First-principles data

α-cristobalite SiO2(101) with 4.9 single Si-OH groups per nm², reaction O-Zr(C5H5)(NMe2)2* → O-Zr(C5H5)(NMeCH2)* + HNMe2 (hydrogen transfer between ligands; following O-H* + ZrCp(NMe2)3 → O-Zr(C5H5)(NMe2)2* + HNMe2; the grafted Zr is bonded to one O of the surface), surface cell area 1.63 nm² by rev-vdW-DF2//r2SCAN+rVV10 (remark: not checked against measurements) -> activation energy 1.44 eV, barrier for the back reaction of the adsorbed products 0.79 eV
vitreous MgAl2O4, reaction Mg-O + H2O → Mg-OH + H-O of one molecule with one Mg-O bond, at a representative 2.05 Å Mg–O bond, with the attacked Mg coordinated by 5 O, and the leaving O by 3 Al and 1 Mg at 96°, 111° and 114° to that bond by rev-vdW-DF2 on r2SCAN+rVV10 geometries (remark: barely checked against measurements; a learned potential made the glass; other bonds change too; probably about 0.2 eV too low, to judge by coupled cluster on molecules; the search is unsure in glasses with a metal; includes the molecule's move from another atom, where it may react more easily; next to no barrier is left with zero-point energy; the attacked bond doesn't fully break) -> E_act with respect to the molecule's most favorable state next to the bond 0.01 eV
2×1-reconstructed Si(100) with both atoms of each dimer terminated by one H apiece, reaction pyridine → C5H5N* (in which the surface's Si-Si bond parts), 1.18 nm² surface unit cell by HSE06-D3(BJ)//r2SCAN+rVV10 (remark: r2SCAN+rVV10 missed its lab check on barriers) -> activation energy from the adsorbed state 0.87 eV, apparent activation energy relative to the separated reactants 0.52 eV
clean TiN(100) surface, reaction imidazole → C3H3N2* + H* (by C-H scission, on the surface's metal atoms), 1.16 nm² surface unit cell by optB88-vdW//r2SCAN+rVV10 (remark: r2SCAN+rVV10 missed its lab check on barriers; its electronic state is in doubt) -> activation energy from the adsorbed state 1.14 eV, apparent activation energy relative to the separated reactants 0.03 eV
LaF3(0001), ligand transfer F* + HCl → Cl* + HF, which hands Cl to a top La atom (originally bonded to 9 F), 1.33 nm² cell by rev-vdW-DF2//r2SCAN+rVV10 (remark: r2SCAN+rVV10 missed its lab check on barriers) -> activation barrier relative to the adsorbed state 0.20 eV, ETS relative to the separated reactants -0.29 eV, ETS − E_products(ads) 0.29 eV, Ea,overall (largest rise from any state to a later one, incl. desorption) 0.47 eV
otherwise H-passivated Si(001)-2×1 surface, reaction SiH4(g) → SiH3* + H* (dissociative adsorption; SiH3 goes to the Ge atom and H to the Si atom) at the two atoms of one dimer (bare Si and bare Ge), surface cell area 2.36 nm² by ωB97M-V//r2SCAN+rVV10 with a CCSD(T) cluster correction (remark: r2SCAN+rVV10 missed its lab check on barriers) -> activation barrier relative to the adsorbed state 0.40 eV, TS energy vs. separated reactants 0.07 eV, reverse activation barrier Ea(rev) 2.27 eV, max(Ej − Ei) over all states i and later states j of the reaction path 0.40 eV
vitreous Al2O3, reaction Al-O + CH3OH → Al-OCH3 + H-O of one molecule with one Al-O bond, reaction at one typical 1.91 Å bond, where the attacked Al has 5 O ligands and the departing O binds 4 Al at 91°, 92° and 156° to that bond by r2SCAN+rVV10 (remark: barely checked against measurements; a learned potential made the glass; other bonds change too; probably about 0.2 eV too low, to judge by coupled cluster on molecules; the search is unsure in glasses with a metal; the attacked bond doesn't fully break) -> E_act with respect to the molecule's most favorable state next to the bond 1.54 eV
amorphous Si3N4 with 4.3 NH2 and 4.3 NH per nm², reaction C2F3O2* + H2O → CF3COOH + OH* at a full inhibitor layer of CF3COOH (bound by CF3COOH + NH2* → C2O2F3* + NH3; 3.4 per nm²), 1.16 nm² cell by optB88-vdW//r2SCAN+rVV10 (remark: r2SCAN+rVV10 missed its lab check on layers' densities and losses; a higher saddle may lie on the way; its edge-sharing tetrahedra may be unusually reactive; one patch of a glass that a learned potential made; the slab has a lower form) -> activation energy from the adsorbed state 0.76 eV, apparent activation energy relative to the separated reactants 0.12 eV
clean (110) facet of Mo, reaction SiMe2(NMe2)2 → C6H17N2Si* + H* (by C-H scission; SiMe2(NMe2)2 = bis(dimethylamino)dimethylsilane), 1.12 nm² surface unit cell by rev-vdW-DF2//r2SCAN+rVV10 (remark: r2SCAN+rVV10 missed its lab check on barriers; crowded by its periodic images) -> activation energy from the adsorbed state 0.27 eV
bare a-HfO2, etch step (*F)3(*O)2(*OH)HfF → the surface without it + HfF4(g) (HfF4 leaving; once the site has reacted with 4 HF), surface unit cell of 1.19 nm² by RPBE//r2SCAN+rVV10 (remark: not checked against measurements; one patch of a glass that a learned potential made; the products lie above the transition state; the saddle covers only part of the step) -> activation energy 1.12 eV, Ea,overall (largest rise from any state to a later one, incl. desorption) 1.19 eV
(3 NH2 + 1 NH3) per 4 top Al atoms on AlN(0001), reaction Mo(MeCp)(CO)2(NO) → Mo(MeCp)(CO)(NO)* + CO (Mo(MeCp)(CO)2(NO) = dicarbonyl(methylcyclopentadienyl)(nitrosyl)molybdenum), 1.00 nm² surface unit cell by ωB97M-V//r2SCAN+rVV10 (remark: r2SCAN+rVV10 missed its lab check on barriers; the polar slab has an unscreened field) -> activation energy from the adsorbed state 1.50 eV, apparent activation energy relative to the separated reactants 0.74 eV
bare cubic TaN(100), distorted, reaction Mo(CO)6 → Mo(CO)5* + CO*, 1.54 nm² surface unit cell by r2SCAN+rVV10 (remark: this method missed its lab check on barriers; a structure isn't fully relaxed; the ideal slab's distortion is peculiar to this cell; the saddle may be that of another motion) -> activation energy from the adsorbed state 0.54 eV, apparent activation energy relative to the separated reactants -3.07 eV
bare W(110) facet, reaction Ti(NMe2)4 → Ti(NMe2)3* + NMe2* (dissociative adsorption), surface cell area 1.13 nm² by r2SCAN+rVV10 (remark: this method missed its lab check on barriers) -> activation barrier relative to the adsorbed state 0.54 eV, TS energy vs. separated reactants -3.30 eV, reverse activation barrier Ea(rev) 0.22 eV
a-Ta2O5 with an OH site density of 4.7 sites/nm², reaction C4H12NOSi* + H2O → C4H13NOSi + OH* at a full inhibitor layer of bis(dimethylamino)dimethylsilane (bound by SiMe2(NMe2)2 + H* → SiC4H12N* + C2H7N; 3.1 per nm²), 1.27 nm² surface unit cell by rev-vdW-DF2//r2SCAN+rVV10 (remark: r2SCAN+rVV10 missed its lab check on layers' densities and losses; a lower path may exist; one patch of a glass that a learned potential made; the products lie above the transition state; the slab has a lower form) -> activation energy from the adsorbed state 0.65 eV, apparent activation energy relative to the separated reactants 0.08 eV
bare Ru(0001) facet, reaction MoCl5 → MoCl4* + Cl* (dissociative adsorption), surface cell area 1.01 nm² by r2SCAN+rVV10 (remark: this method missed its lab check on barriers) -> activation barrier relative to the adsorbed state 0.15 eV, TS energy vs. separated reactants -5.81 eV
InGaZnO4 (amorphous, OH coverage 6.9 nm⁻²), reaction O-H* + SiCl4 → O-SiCl3* + HCl (first ligand exchange), 1.16 nm² surface cell by r2SCAN+rVV10 (remark: this method missed its lab check on barriers; a higher saddle may lie on the way; one patch of a glass that a learned potential made) -> energy barrier relative to the adsorbed reactants 0.64 eV, energy of the transition state with respect to the infinitely separated reactants -0.60 eV, transition-state energy relative to the adsorbed products 0.64 eV, overall ΔE‡ including the desorption step (greatest rise from any state to any that follows it) 0.64 eV